compound & case & theory & smallest bonded Al–Al distance [angstrom] & upper end of the Al–Al bond-length range [angstrom] & Al–N bond length to the adsorbate [angstrom] \\
\hline
adsorbate-free Al (111) facet & surface Al atom (bonded to 6 Al, and to N of the adsorbate; 0.5 Å above the adsorbate-free surface's top heavy atom) beside intact adsorbed SiH3(NMe2), at a coverage of 0.91/nm² & r2SCAN+rVV10 & 2.85 & 2.87 & 2.21 \\